crystal  system  method  spin population summed over all O atoms [electrons]  spin population summed over all Si atoms [electrons]
α-quartz SiO₂  Oᵢ, charge +1, spin 1/2, about C1 symmetry  DD-PBE0 on HSE06 geometries  1.01  -0.01